Calculated properties

Calculations on an In atom (neighbours O at 2.08, 2.13, 2.13 and 2.27 Å; H at 1.84 Å; nearest metal In at 3.31 Å; 1.84 Å from the defect) at an O vacancy holding one H (charge +1; as H on metal; the missing O was bonded to 4 In; nearest metals In at 2.1 Å, In at 2.2 Å, In at 2.3 Å, In at 2.6 Å and In at 3.5 Å) in a-InGaZnO (In:Ga:Zn = 10:1:1) with LAK on r²SCAN geometries (remark: such values missed their lab check, which had only other elements; a learned potential made the glass) yield a ¹¹⁵In quadrupolar coupling constant C_Q of 72 MHz and an electric field gradient asymmetry parameter of 0.45.
With LAK on r²SCAN geometries, we obtain for an In atom (bonded to 6 O at 2.10 to 2.23 Å) in amorphous InGaZnO$_4$ quenched at 3 K/ps (defect-free, melt-quenched sample 5) (remark: such values missed their lab check, which had only other elements; a learned potential made the glass) a ¹¹⁵In quadrupolar coupling constant C_Q of -139 MHz.
Calculations on an In atom (bonded to 6 O at 2.06 to 2.32 Å) in In$_2$O$_3$ (amorphous) (defect-free, melt-quenched sample 3) with r²SCAN with semicore states (remark: such values missed their lab check, which had only other elements; a learned potential made the glass) yield a ¹¹⁵In quadrupolar coupling constant C_Q of -285 MHz.
With HSE06 on r²SCAN geometries, we obtain for an In atom (bonded to 5 O; 2.62 Å from the defect) at interstitial H (charge -1; as a hydroxyl; nearest metals In at 2.6 Å, In at 2.6 Å, In at 2.6 Å, In at 2.8 Å and In at 3.1 Å) in amorphous InGaO_x (In/Ga = 3/1) (remark: such values missed their lab check, which had only other elements; a learned potential made the glass; it may ionize in a larger cell; metals trap two of the electrons, and in HSE06 such forms are almost never as stable as charge +1; includes a lasting rearrangement of the glass; the sign means little, as η is near 1) a ¹¹⁵In quadrupolar coupling constant C_Q of 108 MHz.
With r2SCAN, we obtain for an In atom (bonded to 6 O at 2.05 to 2.39 Å) in a-InGaZnO (In:Ga:Zn = 1:3:2) (defect-free, melt-quenched sample 7) (remark: such values missed their lab check, which had only other elements; a learned potential made the glass) a ¹¹⁵In quadrupolar coupling constant C_Q of 246 MHz and an electric field gradient asymmetry parameter of 0.84.
Calculations on an In atom (bonded to 5 O at 2.06 to 2.37 Å) in a-InGaZnO (In:Ga:Zn = 3:1:2) (defect-free, melt-quenched sample 5) with LAK on r²SCAN geometries (remark: such values missed their lab check, which had only other elements; a learned potential made the glass) yield a ¹¹⁵In quadrupolar coupling constant C_Q of -169 MHz.
Calculations on an In atom (bonded to 5 O; to 6 O without the defect; 2.82 Å from the defect) at an O vacancy (charge +2; the missing O was bonded to 2 In and 2 Zn; nearest metals Zn at 2.3 Å, In at 2.6 Å, Zn at 2.8 Å, In at 2.8 Å and Ga at 3.1 Å) in amorphous In-Ga-Zn oxide (In:Ga:Zn = 5:1:3) with LAK on r²SCAN geometries (remark: such values missed their lab check, which had only other elements; a learned potential made the glass; includes a lasting rearrangement of the glass; the sign means little, as η is near 1) yield a ¹¹⁵In quadrupolar coupling constant C_Q of 168 MHz.
Calculations on an In atom (bonded to 5 O; 3.82 Å from the defect) at an O vacancy holding one H (charge +1; as H on metal; the missing O was bonded to 3 In and 1 Zn; nearest metals Zn at 1.9 Å, In at 2.2 Å, In at 2.4 Å, In at 2.6 Å and In at 3.5 Å) in a-InGaZnO (In:Ga:Zn = 2:1:1) with r2SCAN (remark: such values missed their lab check, which had only other elements; a learned potential made the glass) yield a ¹¹⁵In quadrupolar coupling constant C_Q of -180 MHz and an electric field gradient asymmetry parameter of 0.88.
With r2SCAN, we obtain for an In atom (bonded to 4 O at 2.01 to 2.07 Å) in a-InGaZnO (In:Ga:Zn = 4:2:3) (defect-free, melt-quenched sample 3) (remark: such values missed their lab check, which had only other elements; a learned potential made the glass) a ¹¹⁵In quadrupolar coupling constant C_Q of 195 MHz and an electric field gradient asymmetry parameter of 0.12.
Calculations on an In atom (bonded to 5 O at 2.07 to 2.23 Å) (the lower in coupling of 2 such) in amorphous InGaO_x (In/Ga = 1/1) (defect-free, melt-quenched sample 3) with r²SCAN with semicore states (remark: such values missed their lab check, which had only other elements; a learned potential made the glass) yield a ¹¹⁵In quadrupolar coupling constant C_Q of -279 MHz.
With r2SCAN, we obtain for an In atom (bonded to 6 O; 3.63 Å from the defect) at interstitial H (charge -1; as a hydroxyl; nearest metals Ga at 2.7 Å, In at 2.7 Å, In at 2.8 Å, In at 2.9 Å and In at 3.1 Å) in a-InGaZnO (In:Ga:Zn = 2:2:1) (remark: such values missed their lab check, which had only other elements; a learned potential made the glass; metals trap two of the electrons, and in HSE06 such forms are almost never as stable as charge +1) a ¹¹⁵In quadrupolar coupling constant C_Q of -160 MHz and an electric field gradient asymmetry parameter of 0.68.
Calculations on an In atom (bonded to 5 O at 2.04 to 2.23 Å) in amorphous InZnO_x (In/Zn = 1/1) (defect-free, melt-quenched sample 1) with HSE06 on r²SCAN geometries (remark: such values missed their lab check, which had only other elements; a learned potential made the glass) yield a ¹¹⁵In quadrupolar coupling constant C_Q of -227 MHz.
With HSE06 on r²SCAN geometries, we obtain for an In atom (bonded to 5 O at 2.06 to 2.29 Å) in amorphous InZnO_x (In/Zn = 1/3) (defect-free, melt-quenched sample 3) (remark: such values missed their lab check, which had only other elements; a learned potential made the glass) a ¹¹⁵In quadrupolar coupling constant C_Q of -207 MHz.
Calculations on an In atom (bonded to 4 O; to 5 O without the defect; 2.62 Å from the defect) at an O vacancy holding two H (charge +2; as one H on metal and a hydroxyl; the missing O was bonded to 2 In and 1 Zn; nearest metals In at 1.9 Å, Zn at 2.3 Å, In at 2.6 Å, Ga at 2.9 Å and Ga at 3.3 Å) in amorphous In-Ga-Zn oxide (In:Ga:Zn = 3:2:1) with LAK on r²SCAN geometries (remark: such values missed their lab check, which had only other elements; a learned potential made the glass) yield a ¹¹⁵In quadrupolar coupling constant C_Q of 202 MHz.
Calculations on an In atom (bonded to 6 O; 2.52 Å from the defect) at an O vacancy (charge +2; the missing O was bonded to 2 In, 1 Ga and 1 Zn; nearest metals Ga at 1.7 Å, Zn at 2.1 Å, In at 2.4 Å, In at 2.5 Å and In at 3.5 Å) in a-InGaZnO (In:Ga:Zn = 2:3:1) with HSE06 on r²SCAN geometries (remark: such values missed their lab check, which had only other elements; a learned potential made the glass; includes a lasting rearrangement of the glass) yield a ¹¹⁵In quadrupolar coupling constant C_Q of 120 MHz.
Calculations on an In atom (bonded to 5 O; 3.80 Å from the defect) at an O vacancy holding two H (charge +2; as one H on metal and a hydroxyl; the missing O was bonded to 4 In and 1 Zn; nearest metals Zn at 2.0 Å, In at 2.3 Å, In at 2.6 Å, In at 2.7 Å and In at 2.8 Å) in amorphous InZnO_x (In/Zn = 5/1) with r2SCAN (remark: such values missed their lab check, which had only other elements; a learned potential made the glass) yield a ¹¹⁵In quadrupolar coupling constant C_Q of -274 MHz and an electric field gradient asymmetry parameter of 0.89.